optB88-vdW predicts that the point defect Ag_Mg in MgV₂O₄ [Imma] (1 out of 4) has a density of states within about 0.4 eV of the Fermi level of 0.431 states/eV per atom, a spin polarisation near the Fermi level of 94.05 %, a net spin moment of the cell of 15 μB and a largest spin moment on one atom of 2.012 μB.